Compound & Symmetry & Case & Method & Remark & Result \\
\hline
PrYAl4 & F-43m & (001) plane strained biaxially by -1% & GGA-PBE & doubtful: the cells may be in different spin or electronic states, so their differences needn't come from the stated change & N(E) within ~0.2 eV of E_F 1.644 states/eV per atom; spin polarization near the Fermi level 60.01 %; largest local magnetic moment (spin contribution) 2.022 Bohr magnetons; E_strain 0.105 meV/atom \\
ordered GeZr0.5Ti0.5O3 & P4/mmm & - & LDA & - & a-axis lattice constant 3.964 Å; lattice parameter c 7.838 Å; density ρ 5.127 g/cm³; mean nearest-neighbour (NN) spacing 2.081 Å \\